Simulation summary

Formula, System, Functional, Remark, log10 of the ratio of the uptake rate on Ru(0001) to that on SiO2 at 150 °C
bare Ru(0001) versus amorphous SiO2 with 4.1 OH per nm², "initial uptake of tetrakis(dimethylamido)titanium after the inhibitor acetic acid (100 Pa; a layer with a one-molecule gap in each cell wherever it stays), precursor at 10 Pa", transition-state theory on rev-vdW-DF2//r2SCAN+rVV10 (no better than guessing on published processes), "this method missed its lab check on sticking probabilities; first steps on ideal surfaces, not a film's selectivity; one patch of a glass that a learned potential made; the slab has a lower form; this approach missed its lab check on selectivity; uptake on Ru(0001) is rough; uptake on SiO2 is rough", -19.7